DFT results

F3 O1 V1 [Cmc2_1] / HSE06+D3 / calculated band gap 5.47 eV
hcp Al, Nb_{Al} center, 3.12% Nb-doped / PBEsol+DMFT / largest lasting moment of a d shell in the paramagnet 0.120 μB / largest instantaneous moment of a d shell 1.755 μB
Al4 As2 Ga1 Sb3(100) surface [I-4m2], 8.4 Å thick layer / HSE06 / calculated band gap 1.29 eV
VPt4Pd2 intermetallic [C2/m], Pd_{Pt}^0 center (next to 4 Pd, 6 Pt and 2 V), 28 atoms per supercell / r2SCAN / mean outward shift of the defect site's first shell of neighbours 0.003 Å / largest shift of a host atom 0.039 Å
ordered Hf0.25Ti0.75O2 [Cm], Ti_{i}^0 center, 36-atom supercell, elemental reference states / SevenNet-l3i5 (machine-learned potential) / formation energy -0.02 eV
Ca2Co3O8 [C2/m] / mTASK / density of states within about 0.4 eV of the Fermi level 0.241 states/eV per atom / spin polarisation near the Fermi level -98.66 % / largest spin moment on one atom 0.863 μB
Mg4Sn3 intermetallic [Immm], Va_{Sn}^0 center (next to 9 Mg and 3 Sn), 35 atoms per supercell / TM / density of states within about 0.4 eV of the Fermi level 0.422 states/eV per atom
ordered Sr0.5Ca1.5Zn [P4mm] / HSE03 / density of states within about 0.4 eV of the Fermi level 0.742 states/eV per atom
N1 Si3 Ta5 [P6_3/mcm], vanadium-for-Ta substitution (17-fold site), 10% V-doped / HSE06 / density of states within about 0.4 eV of the Fermi level 0.296 states/eV per atom
Ge1 Ni7 P2 Sb2 [I4/mmm], In_{Ge} center, 1/4 substitution / mBEEF / density of states within about 0.4 eV of the Fermi level 0.402 states/eV per atom
nickel platinum fluoride (Ni2PtF8) [C2/m], (001) slab, 4.2 Å thick layer / HSE06 (remark: not the ground state) / surface energy 0.18 J/m2
Ni4Cu3Al [Pmm2], neutral Ni-on-Cu antisite (site 2 of 3), 32-atom cell, from the pure elements / r2SCAN+rVV10 / formation energy -0.24 eV
PtPd5GeSi2 [Amm2], (010) surface, 16.7 Å film / HSE06 / density of states within about 0.2 eV of the Fermi level 0.154 states/eV per atom
calcium copper oxide (CaCu2O4) [Pmna], Zn_{Cu} center, 1/8 substitution / PET-OMat-S (machine-learned potential) / substitution energy -0.34 eV
Pt5AgZn6 intermetallic [Cmmm], (010) slab, 18.0 Å thick layer / HSE06 / density of states within about 0.2 eV of the Fermi level 0.228 states/eV per atom
H1 Se2 Ta1 [R3m], Va_{Ta}^0 center, 28-atom supercell, elemental reference states / rev-vdW-DF2 (remark: doubtful) / formation energy 7.25 eV
melilite-type Ba2CuGe2O7(100) surface, 4.2 Å thick layer / SOGGA / largest spin moment on one atom 0.518 μB
ordered Ta0.75Nb0.25Sn2 [P422] / HSE06 / density of states within about 0.4 eV of the Fermi level 0.439 states/eV per atom / highest zone-centre vibration of the computed cell 221.9 cm⁻¹ / energy of mixing from TaSn2 and NbSn2 in the I4/mcm structure -1.451 meV/atom
Ca3La6B2CSn3 [C2/m] / r2SCAN / volume 28.4 Å³/atom
Cd3 S1 Te2 [Imm2] / r2SCAN / lattice constant a 4.479 Å / lattice constant b 13.46 Å / lattice constant c 6.296 Å
niobium oxide (NbO) [Pm-3m], S_{O} center, 1/12 substitution / WC (remark: doubtful: it includes the strain energy of another functional's geometry) / substitution energy 4.17 eV
ordered YAs0.75Sb0.25 [Cmmm], Se_{As} center (site 1 of 2), 1/12 substitution / r2SCAN / density of states within about 0.4 eV of the Fermi level 0.119 states/eV per atom
Cd1 In1 P1 Se1(11-20) surface [R3m], 6.3 Å thick layer / r2SCAN+D4 / calculated band gap 1.56 eV
lanthanum palladium phosphide (La2Pd5P2) [P4/mmm], Se_{P} center, 1/8 substitution / PBEsol / density of states within about 0.4 eV of the Fermi level 0.339 states/eV per atom
Ba5Mg4In4 intermetallic [C2/m], (101) slab, 9.4 Å thick layer / AM05 (remark: doubtful: the cells may differ in a second way, such as a distortion that only some of them made, so their differences needn't come from the stated change) / work function 1.20 eV
lithium thallium chloride (Li2TlCl3) [Immm], (010) slab, 7.7 Å thick layer / r2SCAN / calculated band gap 3.76 eV
Ba4 Ge9 Si1 Sn2 [Cm] / PBEsol / mean distance from Sn to its 5 nearest neighbours 2.874 Å / mean distance from Si to its 5 nearest neighbours 2.656 Å
barium osmium fluoride (BaOsF6) [R-3m] / r2SCAN+rVV10 / net magnetic moment 0.25 μB/atom
SrAl2Ge2O8 [P-3], (11-20) surface, 8.0 Å film / HSE06 / electron affinity 3.31 eV
Y2Rh2In intermetallic [Immm], (010) slab, 5.8 Å thick layer / HSE06 / density of states within about 0.2 eV of the Fermi level 0.560 states/eV per atom
magnesium lead tin selenide (MgPb2Sn2Se5) [Imm2] / r2SCAN / calculated smallest direct gap 0.511 eV
potassium thorium tin selenide (K2ThSnSe4) [P2/m], Th_{K}^0 center (site 2 of 2), 32-atom supercell, elemental reference states / r2SCAN+rVV10 (remark: doubtful: it includes the strain energy of another functional's geometry) / formation energy 2.49 eV